Calculations on CaClNSr (R-3m, #166) with LDA yield an energy of formation of -2.03 eV per atom.
Calculations on Cd2Mg2S5Zn (I-4m2, #119) with r²SCAN+rVV10 (remark: doubtful: it includes the strain energy of another functional's geometry) yield an energy of formation of -1.19 eV per atom.
With PBEsol, we obtain for Al3Co2Ir (Cmmm, #65) an energy of formation of -0.71 eV per atom.
With optB88-vdW, we obtain for ZrSbSe (Immm) an energy of formation of -0.96 eV per atom.
With r2SCAN, we obtain for PbSeSn2Te2 (C2, #5) an energy of formation of -0.38 eV per atom.
With PET-OMAD-S (machine-learned potential), we obtain for BaBiCaGe (Pmmm, #47) an energy of formation of -0.56 eV per atom.
Calculations on AgRbS (P-6m2, #187) with MACE-MPA-0 (machine-learned potential) yield an energy of formation of -0.64 eV per atom.
With WC, we obtain for TiIn6 (Fm-3m) an energy of formation of -0.02 eV per atom.
Calculations on As2BIn4PSb2 (Cm, #8) with r²SCAN+rVV10 yield an energy of formation of -0.11 eV per atom.
With TM, we obtain for Cd2SnPbPSb3 (P1) an energy of formation of 0.12 eV per atom.
Calculations on AuBa2Sb (R-3m, #166) with PBEsol yield an energy of formation of -0.91 eV per atom.
With HSE06+D3(BJ), we obtain for MoNb2S4Se4W (Pmm2, #25) an energy of formation of -0.99 eV per atom.
With BEEF-vdW, we obtain for As3GaIn5P3 (P3m1, #156) (remark: doubtful: it includes the strain energy of another functional's geometry) an energy of formation of -0.21 eV per atom.
Calculations on BaO6SbScSr (F-43m, #216) with MACE-MPA-0 (machine-learned potential) yield an energy of formation of -2.83 eV per atom.
With r2SCAN, we obtain for BaSrCdP2 (Cmc21) an energy of formation of -1.12 eV per atom.
Calculations on Au3Mo (R-3m, #166) with HSE06 yield an energy of formation of 0.24 eV per atom.